Simulation summary

Task: estimate the HSE06 hybrid DFT result for the Al_Hf–Ta_Hf complex in monoclinic HfO2 (charge +1, spin 1/2, about C1 symmetry, nucleus: O with 1 Al at 2.08 Å and 2 Hf at 2.28 to 2.31 Å, with the most spin) (remark: a lower, rearranged state exists).
Answer: p contribution to the site's PAW-sphere spin magnetisation 0.691 electrons

Task: estimate the HSE06 hybrid DFT result for La on Hf's site next to interstitial H in HfSiO4 (space group I41/amd) (charge +2, spin 1, about C1 symmetry, nucleus: O with 1 Si at 1.65 Å and 1 Hf at 2.09 Å, with the most spin) (remark: the defect's images may have set the spin's place).
Answer: p contribution to the site's PAW-sphere spin magnetisation 0.475 electrons

Q: What does HSE06 hybrid DFT give for the Be_Ga–In_Ga complex in monoclinic Ga2O3 (charge 0, spin 1/2, on the Ga site with 4 O at a mean 1.84 Å and the Ga site with 6 O at a mean 2.00 Å, about C1 symmetry, nucleus: O with 1 Be at 1.61 Å and 2 Ga at 1.83 to 1.94 Å, 2.55 Å from the atom with the most spin)?
A: The p contribution to the site's PAW-sphere spin magnetisation is 0.046 electrons.

Q: What does HSE06 hybrid DFT give for the Si_B–V_N complex in c-BN (charge +1, spin 1/2, about Cs symmetry, nucleus: N with 3 B at 1.55 to 1.58 Å and 1 Si at 1.81 Å, 2.97 Å from the atom with the most spin, mean of 2 alike)?
A: The p contribution to the site's PAW-sphere spin magnetisation is 0.015 electrons.

Q: What does HSE06 hybrid DFT give for the Cl_O–Ge_Al complex in α-Al2O3 (charge -1, spin 1/2, about C1 symmetry, nucleus: O with 4 Al at 1.86 to 1.99 Å, 2.81 Å from the atom with the most spin)?
A: The p contribution to the site's PAW-sphere spin magnetisation is 0.023 electrons.

Task: estimate the HSE06 hybrid DFT result for the Li_Ga–S_N complex in wurtzite GaN (space group P63mc) (charge +1, spin 1, about Cs symmetry, nucleus: N with 3 Ga at 1.94 to 1.98 Å and 1 Li at 2.12 Å, with the most spin, mean of 2 alike).
Answer: p contribution to the site's PAW-sphere spin magnetisation 0.512 electrons

Task: estimate the HSE06 hybrid DFT result for the Ag_Zn–Ga_Zn complex in B4 ZnO (charge +1, spin 1/2, about C1 symmetry, nucleus: O with 3 Zn at 1.94 to 1.99 Å and 1 Ag at 2.08 Å, 2.08 Å from the atom with the most spin).
Answer: p contribution to the site's PAW-sphere spin magnetisation 0.118 electrons

Q: What does HSE06 hybrid DFT give for Co_Zr in m-ZrO2 (charge +1, spin 2, about C1 symmetry, nucleus: O with 1 Co at 2.19 Å and 2 Zr at 2.25 to 2.28 Å, 2.19 Å from the atom with the most spin) (remark: a lower, rearranged state exists; the ground state is unsure)?
A: The p contribution to the site's PAW-sphere spin magnetisation is 0.765 electrons.

Task: estimate the HSE06 hybrid DFT result for the Zn_Al–Zr_Al complex in wurtzite AlN (space group P63mc) (charge +1, spin 1/2, about Cs symmetry, nucleus: N with 3 Al at 1.85 to 1.88 Å and 1 Zn at 1.96 Å, 3.3 Å from the atom with the most spin, mean of 2 alike).
Answer: p contribution to the site's PAW-sphere spin magnetisation 0.040 electrons

Q: What does HSE06 hybrid DFT give for the Al_Ge–Si_Ge complex in rutile GeO2 (space group P42/mnm) (charge 0, spin 1/2, about Cs symmetry, nucleus: O with 1 Si at 1.78 Å and 2 Ge at 1.89 to 1.95 Å, 2.54 Å from the atom with the most spin, mean of 2 alike)?
A: The p contribution to the site's PAW-sphere spin magnetisation is 0.026 electrons.

Q: What does HSE06 hybrid DFT give for the N_O–V_O complex in cubic magnesium oxide MgO (space group Fm-3m) (charge 0, spin 1/2, about C2v symmetry, nucleus: O with 6 Mg at 2.08 to 2.14 Å, 2.08 Å from the atom with the most spin, mean of 2 alike)?
A: The p contribution to the site's PAW-sphere spin magnetisation is 0.013 electrons.